Calculated properties

Task: estimate the r²SCAN result for neutral Pt on the Zr site in Zr2PtPdGa2 [P-6m2] (simulation box of 36 atoms).
Answer: density of states within about 0.4 eV of the Fermi energy 0.558 states/eV per atom